Calculated properties

Calculations on a surface Ga atom (bonded to 5 O; 1.7 Å below the adsorbate-free surface's top heavy atom) beside reacted HCl (split into Cl (on Ga) and H (on O)) on clean β-Ga<sub>2</sub>O<sub>3</sub>(010) surface (adsorption density 0.73 nm⁻²) with r²SCAN on r²SCAN+rVV10 geometries (remark: the surface is metastable, as it has a lower form; other products may be lower) yield a Bader effective charge of gallium in the ground state of 1.93 e and a Bader charge on Ga in the core-hole state, including the charge of the hole of 2.31 e.
With DFT-r2SCAN, we obtain for the tin–vacancy complex (Sn<sub>Ga</sub>–V<sub>As</sub>) in zinc-blende GaAs (defect charge of +2) an avg. Bader charge (2 Ga sites, 3.2 Å from defect center) of 0.59 e, an avg. Bader charge (3 As sites, 3.3 Å from defect center) of -0.67 e, a Bader partial charge q on one gallium atom lying 3.3 Å from the defect center of 0.61 e, an avg. Bader charge (4 As sites, 4.1 Å from defect center) of -0.65 e, an avg. Bader charge (2 As sites, 4.2 Å from defect center) of -0.65 e and an avg. Bader charge (3 As sites, 4.8 Å from defect center) of -0.65 e.
With DFT-r2SCAN, we obtain for the magnesium–vacancy complex (Mg<sub>Ga</sub>–V<sub>P</sub>) in zinc-blende GaP (#216) (charge 0, atom: Ga with 3 P at 2.38 to 2.41 Å, 2.1 Å from the defect) (remark: the vacancy's electrons may be shared out unevenly) a ground-state partial charge on gallium from Bader analysis of 0.41 e and a change in Ga Bader charge relative to the perfect crystal of -0.39 e.
With DFT-r2SCAN, we obtain for Ga at an Ta site in a-Ta<sub>40</sub>W<sub>35</sub>Si<sub>25</sub> (averaged over the different sites) (remark: a learned potential made the glass) a Bader effective charge of Ga, positive for electron loss of -0.08 e, a volume of the Bader basin of Ga of 14.2 Å^3, a local magnetic moment of Ga of 0 μ_B and a separation of the gallium atom from its closest neighbor of 2.54 angstrom.
Calculations on the gallium–hafnium complex (Ga<sub>In</sub>–Hf<sub>In</sub>) in bixbyite In<sub>2</sub>O<sub>3</sub> (#206) (charge +1, on the In site with 6 O at 2.18 Å and the In site with 6 O at 2.13 to 2.23 Å, atom: Ga with 6 O at 2.03 to 2.13 Å, part of the defect) with DFT-r2SCAN yield a ground-state partial charge on gallium from Bader analysis of 1.96 e.
Calculations on Ga at an Cu site in a-Cu<sub>50</sub>Ta<sub>50</sub> (averaged over the different sites) with DFT-r2SCAN (remark: a learned potential made the glass) yield a Bader effective charge of Ga, positive for electron loss of -0.49 e, a volume of the Bader basin of Ga of 14.5 Å^3, a local magnetic moment of Ga of 0 μ_B and a separation of the gallium atom from its closest neighbor of 2.39 angstrom.
With DFT-r2SCAN, we obtain for In on Ga's site next to interstitial Be in wurtzite GaN (P63mc) (charge +2) an avg. Bader charge (3 Ga sites, 3.9 Å from defect center) of 1.59 e and a Bader partial charge q on one nitrogen atom lying 4.6 Å from the defect center of -1.61 e.
With DFT-r2SCAN, we obtain for the gallium–gallium complex (Ga<sub>Al</sub>–Ga<sub>Al</sub>) in α-Al<sub>2</sub>O<sub>3</sub> (charge 0, atom: Ga with 6 O at 1.90 to 2.05 Å, part of the defect) a ground-state partial charge on gallium from Bader analysis of 1.98 e.
Calculations on a single additional Ga atom in Rh1 Si1 (#62) (on a Si site, having kicked out the Si atom) with DFT-r2SCAN yield a QTAIM atomic charge q(Ga) of 0.51 e, a magnetic moment on the Ga atom of 0 μ_B, a V<sub>rel</sub> of 16.9 Å^3, a shortest Ga-Si interatomic distance of 2.35 angstrom and a shortest Ga-Rh interatomic distance of 2.40 angstrom.
Calculations on a Ga atom (in C4H10Ga; bonded to 2 C, and to 2 O of the surface) of the adsorbed product of the step O-H* + GaEt3 → O-GaEt2* + C2H6 on hydroxylated SnO<sub>2</sub>(110) surface of rutile carrying 4.7 terminal plus 4.7 bridging OH per nm² (adsorption density 0.78 nm⁻²) with r²SCAN on r²SCAN+rVV10 geometries (remark: the product may have lower forms) yield a Bader effective charge of gallium in the ground state of 1.46 e, a Bader charge on Ga in the core-hole state, including the charge of the hole of 1.75 e and a gain in QTAIM electron population of the adsorbate due to the core hole (exaggerates the charge transfer) of 0.25.
With DFT-r2SCAN, we obtain for an added Ga atom in IrSi (Pnma) (having taken the site of one Si, which it pushed off) a QTAIM atomic charge q(Ga) of 0.63 e, a magnetic moment on the Ga atom of 0 μ_B, a V<sub>rel</sub> of 15.8 Å^3, a shortest Ga-Si interatomic distance of 2.37 angstrom and a shortest Ga-Ir interatomic distance of 2.43 angstrom.
With DFT-r2SCAN, we obtain for gallium interstitial in amorphous LaAlO<sub>3</sub> (charge q = +3, average of all cells) (remark: a learned potential made the glass) a Q<sub>Bader</sub>(Ga) at the initial minimum of the migration path of 1.90 e, a net magnetic moment (spin) before the hop of 0.0 μ_B, a nearest-neighbor distance of Ga in the initial state of migration of 1.87 angstrom and a host strain energy at the start of the migration path of 6.34 eV.